| crystal | symmetry | case | method | remark | result | experiment |
|---|---|---|---|---|---|---|
| Hf2Sn2S3Se5 | Pm | - | r2SCAN+D3(BJ) | - | cell length a 6.550 Å; b-axis length 3.711 Å; cell length c 12.26 Å | - |
| marcasite FeS2 | Pnnm | substitutional antimony impurity at the sulfur site (Sb_S), 1 in 16 | vdW-DF | - | net spin magnetization integrated over the cell 0.998 Bohr magnetons; highest spin moment of any atom 0.260 Bohr magnetons | - |
| Ti3SnS8 | P-3m1 | neutral Sn-on-S antisite (next to 3 Ti), 36-atom cell | r2SCAN+rVV10 | doubtful | DOS within ~0.4 eV of EF 0.372 states/eV per atom | - |
| In1 N3 Sc2 | Immm | (001) face, 4.8 Å film | PBE | - | specific surface energy 2.9 J/m^2 | - |
| hexagonal CdS | - | (10-10) face, 10.7 Å film | PBE+D3(BJ) | - | electron affinity 4.4 eV | CdS (P63mc): electron affinity = 4.5 eV (n-type) |
| W3GeSi5 | Fmm2 | (100) surface, 9.1 Å film | PBEsol | - | DOS within ~0.2 eV of EF 0.544 states/eV per atom | - |
| Re | P63/mmc | (0001) surface, 4.5 Å film | EAM (force field) | - | specific surface energy 2.2 J/m^2 | - |
| In1 Sc1 Te3 | Cm | sheet, 1 layer | PBE+D3(BJ) | - | ⟨dNN⟩ 2.881 Å; thickness excluding van der Waals radii 6.951 Å; cell length a 4.167 Å; b-axis length 7.208 Å | - |
| Mg5 O6 Zn1 | P31m | - | rigid-ion Morse (force field) | - | mean atomic volume 12 Å³ per atom | - |
| BP | P63/mmc | sheet, 3 layers | r2SCAN+rVV10 | - | valence band maximum below the vacuum level 5.3 eV | - |
| C1 Si3 Sn2 | Imm2 | (100) face, 11.2 Å film | AM05 | doubtful: the gap is so narrow that the bands may be crossed or inverted | theoretical Eg^dir 0.055 eV | - |
| Al3 N8 V3 | P-6 | substitutional carbon impurity at the nitrogen site (C_N) (next to 3 V), 12.5% C | PBEsol | doubtful | net spin magnetization integrated over the cell 0.248 Bohr magnetons; highest spin moment of any atom 0.188 Bohr magnetons | - |